crystal	case	method	remark	result
F/Si(100)-(2×1) with F-Si-Si-F dimers	etch step F2(g) → F (on a further Si and a further Si) + F (on the site's neighbour Si), with the surface's Si-Si parted (the first reaction of F2 near the Si-Si dimer bond of (*O)2(*SiF)SiF; O inserted in two of its back bonds), 1.18 nm² surface cell	transition-state theory on HSE06-D3(BJ)//r2SCAN+rVV10	r2SCAN+rVV10 missed its lab check on barriers; another bond may react more easily	log10 reaction rate (s⁻¹ per free site, from gas, 1 Torr, 25 °C) 1.0; log10 reaction rate (s⁻¹ per free site, from gas, 1 Torr, 250 °C) 2.1; log10 reaction rate (s⁻¹ per free site, from gas, 1 Torr, 600 °C) 2.8
hydroxyl-covered monoclinic HfO2(-111) with OH densities of 2.3 nm⁻² (terminal) and 2.3 nm⁻² (bridging)	C atom (in C8H8O2Ru; bonded to O and Ru; one of 2 alike) of the adsorbed product of the step Ru(chd)(CO)3 → Ru(chd)(CO)2* + CO (chd = 1,3-cyclohexadiene), surface concentration Γ = 0.76 nm⁻²	r2SCAN ΔSCF on r2SCAN+rVV10 geometries	not checked against measurements; the product may have lower forms	core-level C 1s binding-energy shift (relative to C bonded to O and Ru in gaseous Ru(chd)(CO)3) -1.17 eV; initial-state part of the C 1s shift (relative to C bonded to O and Ru in gaseous Ru(chd)(CO)3) -0.24 eV; final-state (screening) part of the C 1s shift (relative to C bonded to O and Ru in gaseous Ru(chd)(CO)3) -0.93 eV
gaseous CHI	name: iodomethylene	r2SCAN-D4//ωB97X-D3(BJ)	not checked against measurements; a ground state's spin is unsure	vertical electron affinity EA_v 1.67 eV; adiabatic electron affinity 1.94 eV
a Si vacancy near the interface of SiO2 on Si0.75Ge0.25(001) strained to Si	8.9 Å into the Si0.75Ge0.25 from interface 2, at a site bonded to 1 Ge + 3 Si	HSE06 hybrid DFT	one site in one model; a nearby site is lower; a lower state of another sort isn't counted; not converged with the cell's size; this method missed its lab check	trap energy E_T − E_V for the 0/-1 transition, with respect to the Si0.75Ge0.25 valence band 0.48 eV; depth of the (0/-1) level below the Si0.75Ge0.25 conduction band minimum 0.44 eV; (0/-1) charge transition level above the a-SiO2 VBM 4.90 eV; (0/-1) charge transition level below the CBM of amorphous SiO2 2.57 eV; trap energy E_T − E_V for the -1/-2 transition, with respect to the Si0.75Ge0.25 valence band 0.59 eV; depth of the (-1/-2) level below the Si0.75Ge0.25 conduction band minimum 0.32 eV
methyl-terminated amorphous SiO2 with residual OH (2.8 Si-CH3 and 1.4 OH per nm²), a model of SiOCH	reaction OH* + imidazole → N2C3H3* + H2O, 1.45 nm² supercell	rev-vdW-DF2//r2SCAN+rVV10	r2SCAN+rVV10 missed its lab check on barriers; one patch of a glass that a learned potential made; the slab may have a lower form	reaction barrier from the adsorbed state 2.35 eV; TS energy relative to separated reactants 1.32 eV
O-site vacancy in the amorphous phase of InGaZnO4	168-atom cell, configuration 4, Fermi energy at the conduction band edge, ½O2 reference	HSE06 hybrid DFT	a learned potential made the glass; not checked against measurements	formation energy of the most stable site plus percolation barrier for migration, charge +2 3.79 eV
subsurface O interstitial at the Al-terminated Al3Ta(110) surface	adsorbate density 10.0 O nm⁻² (7/cell), lowest-energy subsurface position of the weakest-bound atom for depths down to 2.15 Å, remaining adsorbates on the surface	BEEF-vdW on rescaled rev-vdW-DF2 geometries	the same calculation in rev-vdW-DF2 missed its lab check on pure metals; metastable, as a structure with another adatom moved lies over 1 eV lower; reference state: metastable, as a structure with one of the layer's atoms under the surface lies lower	relative energy (on-surface oxygen taken as zero) 0.10 eV
antipolar orthorhombic (Pbca) ZrO2 with Te on 6.25% of the cation sites	stress-free, one quasi-random Zr30Te2O64 cell	r2SCAN+rVV10	not checked against measurements	shortest pseudocubic lattice parameter 5.052 Å; second-longest pseudocubic lattice parameter 5.104 Å; longest pseudocubic lattice constant 5.276 Å